Computed values

Crystal  Functional  Remark  Result
Pt3Re on Al2O3  r²SCAN  a learned potential made the glass  work function of the parted electrode 5.128 eV; unrelaxed work of separation 1.259 J/m²
vertical Mo0.5W0.5S2/MoTeSe heterostructure of monolayers  HSE06 with r²SCAN's spin-orbit shift  -  calculated lower sheet's gap 1.592 eV; calculated upper sheet's gap 2.051 eV